Simulation summary

| Formula | Case | Theory | Remark | Result |
|---|---|---|---|---|
| perovskite modification of SrTiO$_3$ | (110) film at -0.5% biaxial strain, space group Cm | HSE06 on r2SCAN+rVV10 geometries | not checked against measurements; its symmetry isn't settled | computed E$_g$ 3.47 eV |
| amorphous SiCN:H dielectric whose H atomic fraction is 39% (represented by Si$_{36}$N$_{22}$C$_{28}$H$_{54}$) | reaction Si-C + H2S → Si-SH + H-C of one molecule with one Si-C bond, mean over 3 typical bonds | r2SCAN on r2SCAN+rVV10 geometries | barely checked against measurements; the glass is a bond-switching model; probably about 0.2 eV too low, to judge by coupled cluster on molecules; many such bonds gave no path | energy of the transition state with respect to the separated reactants (free molecule and glass) 2.97 eV; E$_{TS}$ − E(lowest state of the molecule beside the bond) 2.16 eV |
| the reaction Mo(NH2)(PF3)3* → Mo(NH)(PF3)3* + H* on Mo/N-terminated β-Mo2N(001) | - | r2SCAN+rVV10//rev-vdW-DF2 | this method puts whole depositions too far uphill | energy of reaction with all species adsorbed separately 0.36 eV |
| gaseous SnPhCl3 | name: trichloro(phenyl)tin | binary-encounter-Bethe (BEB) theory on Hartree-Fock orbitals with an ωB97M-V threshold | not checked against measurements | σ$_{ion}$ (total, electron impact, 70 eV) 23.7 Å²; σ$_{ion}$ (total, electron impact, 100 eV) 22.9 Å²; σ$_{ion}$ (total, electron impact, 200 eV) 17.9 Å²; σ$_{ion}$ (total, electron impact, 500 eV) 10.4 Å²; σ$_{ion}$ (total, electron impact, 1000 eV) 6.24 Å² |